Computed values

Compound  Space group  System  lab value  Functional  Remark  Result
Ti2Nb3Ru5  P4/mmm  -  -  rVV10  doubtful: it includes the strain energy of another functional's geometry  formation energy from the elements -0.42 eV atom⁻¹
Ga1 In6 N6 Sb1  R3m  -  -  PET-OMAD-S (machine-learned potential)  -  lowest zone-center optical phonon frequency (negative if imaginary) 14.28 cm^-1
Al1 Cl1 S1  R3m  uniaxial [11-20] strain of -0.8%  unstrained Al1 Cl1 S1 (orthorhombic): density 1.87 g/cm³  HSE06+D3  -  unit-cell edge length a 3.624 Å; c lattice constant 18.88 Å; density 2.203 g/cm3; mean nearest-neighbor separation 2.149 Å; shortest Al–neighbor distance in the first coordination shell 2.076 Å; maximum distance from Al to its first-shell neighbors 2.301 Å
Au1 Pd4  Immm  -  -  PET-OMat-S (machine-learned potential)  without LO-TO splitting  highest optical phonon frequency at Γ 187 cm^-1
Mo2 S5 Te3 Zr2  P3m1  -  -  hybrid DFT (HSE06)  -  calculated bandgap energy 0.00 eV
Ca3 N1 P2 Y1  Immm  -  -  HSEsol  -  calculated bandgap energy 1.31 eV
Ge1 Si6 Sn1  I-4  -1.2% (100) biaxial strain  -  CAM-B3LYP  -  calculated bandgap energy 3.48 eV
Cr3 Mg1 Te8 V1  R3m  -  -  PBEsol+DMFT  -  largest screened d-shell local moment in the paramagnetic phase 3.379 Bohr magnetons; maximum instantaneous local moment of a d shell 3.591 Bohr magnetons
CoNiSi2  P21/m  -  -  DFT (r2SCAN)  -  density of states within about 0.2 eV of the Fermi energy 0.219 states/eV per atom; spin polarisation near the Fermi level -20.76 %; maximum site-projected spin moment 0.580 Bohr magnetons
Cr7 V1  P4/mmm  -  -  vdW-DF-cx  doubtful: it includes the strain energy of another functional's geometry  formation energy from the elements -0.04 eV atom⁻¹
VMoB3  Amm2  Amm2 order with 56% unlike pairs  -  MACE-MPA-0 (machine-learned potential)  -  atomic volume 8.9 Å³ per atom
Mo1 Ta2 Ti1  Immm  -  -  hybrid DFT (HSE06)  doubtful: it includes the strain energy of another functional's geometry  formation energy from the elements -0.07 eV atom⁻¹
YSn2  I41/amd  -  -  PET-OMat-S (machine-learned potential)  -  atomic volume 29.1 Å³ per atom
NiPdIn2  Pmm2  -  -  DFT (r2SCAN)  -  density of states within about 0.4 eV of the Fermi energy 0.393 states/eV per atom; E − E(Pmmm ordering) 2.620 meV per atom
Sb4 Se3  R-3m  +3% (0001) biaxial strain  -  r2SCAN+D3(BJ)  -  calculated bandgap energy 0.00 eV
Ag1 Ni5 P1  P4/mmm  -  -  DFT (r2SCAN)  -  density of states within about 0.2 eV of the Fermi energy 0.935 states/eV per atom